First-principles data

GaAlSb2 [P-4m2] was studied in LDA, where its calculated VBM–CBM gap equals 0.45 eV. A sheet of NbSe$_2$ was studied in GGA-PBE (remark: without LO-TO splitting), where its highest optical phonon frequency at Γ equals 284 cm-1.